Calculated properties

[RPBE on rescaled rev-vdW-DF2 geometries] Al-terminated θ-CuAl2(001) with one Cu atom 1.0 Å below the surface replaced by P, phosphorus relaxes away from the ideal site (remark: the same calculation in rev-vdW-DF2 missed its lab check on pure metals): substitution energy (P taken from gaseous PH3 minus 3/2 H2, Cu returned to solid Cu) = -0.20 eV, segregation energy (from the like site 3.5 Å deep, negative if this site is favored) = -1.45 eV
[r2SCAN+rVV10 on rescaled rev-vdW-DF2 geometries] N in place of one Ti atom 1.3 Å below the Al-terminated Al3Ti(110) surface, N relaxes off the site (remark: the same calculation in rev-vdW-DF2 missed its lab check on pure metals; metastable, as a structure with a displaced host atom lies lower): substitution energy (N taken from gaseous NH3 minus 3/2 H2, Ti returned to solid Ti) = 2.58 eV, segregation energy (from the like site 4.0 Å deep, negative if this site is favored) = 0.11 eV